Computed values

hybrid DFT (HSE06) predicts that Cu4Lu3Si4 (#71) (r2SCAN structure, axes a < b < c) has a product of bulk resistivity and electron mean free path for current along a, with constant mean free path of 19.9 ×10⁻¹⁶ Ω m², a ρ₀λ product along b (constant mean free path approximation) of 30.3 ×10⁻¹⁶ Ω m², a product of bulk resistivity and electron mean free path for current along c, with constant mean free path of 45.7 ×10⁻¹⁶ Ω m² and a ρ·λ (constant-MFP model, with ρ taken as 3/Tr σ) of 28.5 ×10⁻¹⁶ Ω m².
rev-vdW-DF2 gives CH3CH(CH2)CH3 transfer from adsorbed Ta(CH3CH(CH2)CH3)I4 to the Al-terminated Al3Ta(110) surface to leave adsorbed TaI4 (remark: this method missed its lab check) an activation energy from the adsorbed reactant of 0.17 eV.
r2SCAN+rVV10 predicts that a free-standing (100) film of 6 cation layers cut from polar orthorhombic (Pca21) HfO2 (polar axis c, at +1.5% biaxial strain, bare) (remark: not checked against measurements; it may have no barrier to the lower form; only metastable) has a surface energy σ (mean of both faces, relative to the equally strained crystal) of 2.0 J m⁻², a total energy minus that of the strain-free bulk P21/c structure of 598.3 meV per cation, an energy relative to the most stable structure found for this film of 49 meV per cation and a magnitude of the vacuum-level offset between the two faces of 0.00 eV.
DD-RSH-CAM + a hydrogenic model with r2SCAN's band mass gives Cl on Se's site in zinc-blende ZnSe (F-43m) (remark: this method missed its lab check) a donor level (+/0) above Ev of 3.06 eV and a donor level (+/0) below Ec of 0.02 eV. When ZnSe (F-43m) is measured, the defect level below the conduction band is 26.2 meV (for Cl, donor) and the defect level below the conduction band is 26.9 meV, or 0.0269 eV (for Cl, donor, Se site).
DFT-PBEsol predicts that layered hexagonal (held flat) Al0.83Sc0.17N with In on 2.08% of the cation sites (stress-free, one quasi-random Al39Sc8InN48 cell) (remark: not checked against measurements) has a cell parameter a of 3.377 Å and a cell parameter c of 4.229 Å.
r2SCAN+rVV10 gives the band of the rock of CH2 bonded to two C (mixed with the rock of CH3 bonded to C; one mode per cell) at the reacting site after the step O-H* + Ru(EtCp)(dmpd) → O-Ru(EtCp)* + Hdmpd (dmpd = 2,4-dimethylpentadienyl) on α-cristobalite SiO2(101) slab bearing 4.9 single silanols (≡Si-OH) per square nanometer of surface (1.6 nm² cell) (remark: such values missed their lab check in r2SCAN+rVV10; the product may have lower forms) a harmonic vibrational frequency of 789 cm⁻¹ and a harmonic frequency of the deuterated isotopologue (D replacing H) of 607 cm⁻¹.
r2SCAN+rVV10 predicts that wurtzite-structure AlN with 16.7% of its cation sites occupied by Y (stress-free, one quasi-random Al40Y8N48 cell, uniform polarization reversal through the layered hexagonal structure) (remark: not checked against measurements) has an activation barrier for ferroelectric switching of 237.4 meV per formula unit and an E_reversed − E_initial (dopants fixed in place) of 5.2 meV per formula unit.
DFT (r2SCAN) predicts that Si dangling bond (two Si and one O back bonds) near the interface of Hf0.5Zr0.5O2 on Si(001) with a SiO2 interlayer (0.5 Å into the Si from interface 4, the lower (001) face of Si against SiO2) (remark: one site in one model; the same calculation in HSE06 failed its lab check) has an effective correlation energy U (negative for negative-U behavior), charge state 0 of 0.87 eV.
DFT (r2SCAN) gives an O atom (bonded to 1 In, 1 Ga and 2 Zn; 3.61 Å from the defect) at an O vacancy holding two H (charge 0; as two H on metals; the missing O was bonded to 1 Ga and 3 Zn; nearest metals Ga at 1.8 Å, Zn at 2.0 Å, Zn at 2.2 Å, Zn at 2.2 Å and Ga at 3.0 Å) in amorphous 1:3:2 indium-gallium-zinc oxide (remark: not checked against measurements; a learned potential made the glass; with the core hole its sign may differ) an initial-state O 1s core-level binding energy shift relative to the O average in the defect-free film of 0.05 eV and an initial-state O 1s core-level binding energy shift relative to the same atom in the defect-free structure of 0.13 eV.
DFT (r2SCAN) predicts that monoclinic (P21/c) ZrO2 with Nb on 12.5% of the cation sites and compensating vacancies on 3.12% of the cation sites (stress-free, one quasi-random Zr27Nb4O64 cell) (remark: not checked against measurements) has a shortest pseudocubic lattice parameter of 5.131 Å, a bpc (apc ≤ bpc ≤ cpc) of 5.214 Å and a maximum pseudocubic lattice parameter of 5.302 Å.
r2SCAN+rVV10 gives the clean monoclinic ZrO2(-111) surface after O-to-S exchange at 0.8 sites per nm² (1.33 nm² cell) a vacuum level shift relative to the unmodified surface, referenced to the electrostatic potential deep in the slab of 0.27 eV.
PBE0-D3(BJ) predicts that the gas-phase reaction Mg(guan)2 → Mg(guan) + guan (guan: N,N'-diisopropyl-2-dimethylamidoguanidinato) has a Mg-L bond length in the reactant (L = leaving ligand, bound through N) of 2.049 Å, a summed Wiberg-Mayer bond order to the departing ligand of 0.37, a net Bader charge on the leaving group in the reactant of -0.85 e and a ΔE_elec for dissociation into unrelaxed fragments of 498 kJ/mol.
rev-vdW-DF2 gives a single C-for-Si substitution 2.5 Å under the mixed Ni–Si termination of NiSi(111) (axes b < a < c) (remark: metastable, as a structure with a displaced host atom lies lower) a height h of C above the top atoms of the bare surface of -2.68 Å, a shift of C from its lattice site of 0.33 Å, a d_min(C–Ni) of 1.90 Å, an atoms-in-molecules (AIM) charge of carbon of -0.71 e and a maximum displacement of the host atoms of 0.56 Å.
r2SCAN+rVV10//rev-vdW-DF2 predicts that Al(CH3)I2 adsorbed on the Al-terminated Al3Ti(110) surface (remark: the same calculation in rev-vdW-DF2 missed its lab check; some starts fell apart, so it may be short-lived) has an energy of adsorption (negative = exothermic) of -2.09 eV and a formation energy taking Al(s), CH4(g), HI(g) and H2(g) as the reference states of -3.42 eV.
r2SCAN + Landauer transport gives bcc-W(110)/S/bcc-W(110) with an interfacial S areal density of 12.3 nm⁻² (listed from the bottom up, close-packed rows parallel) (remark: this method missed its lab check on sharp joins of pure metals; an idealized interface) a resistance–area product (RA) of 37.7 fΩ m², an average reflection probability R of 96.8 % and a ballistic Landauer conductance per unit area of 0.02571 ×10¹⁵ S/m².
ωB97X-D3(BJ) gives gaseous MoCpH2⁺ (triplet, rearranged, cation of: (cyclopentadienyl)dihydridomolybdenum) a vibrational zero-point energy of 2.829 eV.
a collision-limit estimate on PBE0-D3(BJ) predicts that the gas-phase reaction SnF(OH)3 → SnF(OH)2 + OH (remark: not checked against measurements) has a log₁₀ of the upper-bound high-pressure-limit rate coefficient in s⁻¹ at 200 °C of -20.9, a log₁₀ of the upper-bound high-pressure-limit rate coefficient in s⁻¹ at 300 °C of -14.2 and a log₁₀ of the upper-bound high-pressure-limit rate coefficient in s⁻¹ at 400 °C of -9.5.
HSE06 on r2SCAN geometries predicts that an O vacancy holding one H (charge 0; as H on metal; the missing O was bonded to 3 Ga; nearest metals Ga at 1.4 Å, Ga at 1.8 Å, Ga at 2.6 Å, Ga at 3.4 Å and Ga at 3.5 Å) in amorphous Ga2O3 (remark: not checked against measurements; a learned potential made the glass; this form is never the stable one in HSE06) has a square root of the second central moment of the full EPR spectrum due to In, Ga and H hyperfine interactions of 88.7 mT, a standard deviation of the full EPR spectrum due to In, Ga and H hyperfine splittings excluding the largest-contributing nucleus of 14.2 mT and a spin delocalization (participation ratio, fraction of the ~180-atom cell) of 0.031.
r2SCAN+rVV10 gives a boron-on-germanium substitution (B_Ge) in rhombohedral germanium telluride a net atomic charge of B from Bader analysis, defect charge state +1 of 0.01 e, a net atomic charge of B from Bader analysis, defect charge state 0 of -0.05 e and a net atomic charge of B from Bader analysis, defect charge state -1 of -0.12 e.
r2SCAN-D4//ωB97X-D3(BJ) predicts that the gas-phase dissociation SiH2FCl → SiHFCl + H (remark: not checked against measurements) has a bond strength (BDE, 0 K) of 3.77 eV.
rev-vdW-DF2 gives the reaction NH2* → NH* + H* on Si-terminated TaSi2(10-12) (remark: not checked against measurements; the surface itself rearranges) a reaction energy relative to isolated adsorbed species, without coadsorbate interactions of -0.26 eV.
HSE06 ΔSCF on r2SCAN geometries predicts that an In atom (with a share of the trapped electrons; neighbours O at 2.15, 2.19, 2.23 and 2.34 Å; nearest metal Zn at 2.61 Å; 3.88 Å from the defect) at interstitial H (charge -1; as a hydroxyl; nearest metals Zn at 2.3 Å, Zn at 2.6 Å, Zn at 2.6 Å, In at 2.7 Å and Ga at 3.0 Å) in amorphous In-Ga-Zn oxide (In:Ga:Zn = 5:1:3) (remark: not checked against measurements; a learned potential made the glass; it may ionize in a larger cell; metals trap two of the electrons, and in HSE06 such forms are almost never as stable as charge +1; without the cell's charged background, about 0.2 eV higher per unit of positive charge) has a core-electron binding energy shift ΔCEBE of In 3d from the In mean in the defect-free film of -0.33 eV.
DFT (r2SCAN) gives substitutional Tc on the Ga site in monoclinic IGZO (InGaZnO4) (P2/m) (cation-ordered structure, total magnetic moment 3 μB for q = +1 and 4 μB for q = 0) (remark: one charge would lose its carrier to a band; from an extrapolated curve; such barriers missed their lab check, and real ones can be far lower) a ΔEb for e⁻ capture (Marcus), initial charge state +1 of 0.35 eV and a ΔEb for h⁺ capture (Marcus), initial charge state 0 of 0.14 eV.
RPBE//rev-vdW-DF2 predicts that MoBr4* dissociation to MoBr3* + Br* at the (321) surface of molybdenum (remark: this method puts whole depositions too far uphill) has a reaction energy relative to isolated adsorbed species, without coadsorbate interactions of -0.54 eV.
ωB97X-D3(BJ) gives gaseous Zr(NCO)(OMe)3⁺ (doublet, cation of: (isocyanato)trimethoxozirconium) a maximum bond angle θ(O-Zr-O) of 115 degrees.
HSE06 on r2SCAN geometries gives cleavage through a sheet of Y on Al sites in the (10-10) plane of AlN (P63mc) (wurtzite structure, 1.62 Y per nm² or 1 per 4 primitive cells of the plane, neutral cell, cut between atomic planes 1.79 Å apart, with Al and N outermost on both sides) (remark: not checked against measurements; may depend on the slab's thickness) a change in relaxed ideal work of fracture per Y atom (energy at the new surface minus that in the bulk, negative if embrittling) of -2.12 eV, a relative change in relaxed cleavage energy compared with the pristine crystal of -11.8 % and an energy per unit cross-sectional area to cleave into two relaxed surfaces of 4.12 J m⁻².
DFT (r2SCAN) gives B trapped at a vacancy of Ti in Ti2AlC (P63/mmc) (B next to 3 C) (remark: rough, from a coarse k-mesh) a trace of the relaxation volume tensor of -5.9 Å³.
DD-PBE0 gives a-In-Ga-O (In:Ga = 1:1) containing an F_i defect (at a site where it rests at charge -1 as a fluoride ion, with F bonded to Ga at 1.96 Å, Ga at 1.96 Å, Fermi level at the conduction band minimum, against ½F2) (remark: a learned potential made the glass; not checked against measurements; one site in one model) an E_form, charge state -1 of -3.10 eV.
ωB97X-D3(BJ) predicts that gaseous SnF2Br⁺ (singlet, cation of: bromodifluorotin) has an ω_harm (mode 1 of 6, numbered by increasing wavenumber) of 98 cm⁻¹, an ω_harm (mode 2 of 6, numbered by increasing wavenumber) of 134 cm⁻¹, an ω_harm (mode 3 of 6, numbered by increasing wavenumber) of 168 cm⁻¹, an ω_harm (mode 4 of 6, numbered by increasing wavenumber) of 323 cm⁻¹, an ω_harm (mode 5 of 6, numbered by increasing wavenumber) of 725 cm⁻¹ and an ω_harm (mode 6 of 6, numbered by increasing wavenumber) of 738 cm⁻¹.
harmonic transition-state theory on r2SCAN+rVV10//rev-vdW-DF2 gives CH3C(O)NC* dissociation to CH2C(O)NC* + H* at the (111) surface of nickel (remark: the same calculation in rev-vdW-DF2 missed its lab check on barriers) a log10 of the rate constant of the forward reaction in s⁻¹ at 200 °C of 0.0, a log10 of the rate constant of the forward reaction in s⁻¹ at 300 °C of 2.1, a log10 of the rate constant of the forward reaction in s⁻¹ at 400 °C of 3.5 and a log10 of the site-normalized backward rate constant in s⁻¹ at unit coverages, 300 °C of 6.8.
r2SCAN on r2SCAN+rVV10 geometries predicts that a surface O atom (bonded to H and Al, and to Si of the adsorbate; 0.1 Å below the adsorbate-free surface's top heavy atom) beside intact adsorbed SiCl4 on non-crystalline Al2O3 carrying 7.2 OH per nm² of surface (coverage 0.90 per nm²) (remark: one small patch, and a learned potential made the glass; the surface is metastable, as it has a lower form; a bond of the surface opens) has a ground-state q_Bader(O) of -1.51 e and a final-state Bader charge of O, including the core-hole charge of -0.93 e.
r2SCAN with semicore states predicts that a Zn atom (bonded to 4 O at 1.89 to 2.06 Å) in amorphous 4:1:1 indium-gallium-zinc oxide (defect-free, quenched sample 1) (remark: such values missed their lab check; a learned potential made the glass; the sign means little, as η is near 1) has a ⁶⁷Zn NQCC (C_Q) of 21.1 MHz.